DFT results

Ga2Al2SiO8 (C2/m) was studied in LDA (remark: doubtful: it includes the strain energy of another functional's geometry), where its E_form equals -2.8 eV/atom.
Within r²SCAN, a sheet of WSSe (#164) (1 layer thick) (remark: doubtful: it includes the strain energy of another functional's geometry) is found to have an E_form of -0.7 eV/atom.
Within r²SCAN, BaPbSr2Ti4O12 (P4/mmm) is found to have an E_form of -3.3 eV/atom.
C3Si5 (#160) was studied in MACE-MPA-0 (machine-learned potential), where its E_form equals 0.2 eV/atom.
Within LDA, In3Ga3As4PSb (#6) (remark: doubtful: it includes the strain energy of another functional's geometry) is found to have an E_form of -0.2 eV/atom.
Ta2C (#227) was studied in r²SCAN, where its E_form equals -0.5 eV/atom. Experiment gives Ta2C (P-3m1) a formation enthalpy of -51 kcal/mol (298 K).
Within PET-OMat-S (machine-learned potential), delta-GaSe (P63mc) (remark: doubtful: it includes the strain energy of another functional's geometry) is found to have an E_form of -0.6 eV/atom. Experiment gives GaSe (phase not stated) a formation enthalpy of -161.2 kJ/mol, or -0.8354 eV/atom.
ordered Zr0.5Ti0.5Ge0.5Si1.5 (#5) was studied in GGA-PBEsol, where its E_form equals -0.6 eV/atom.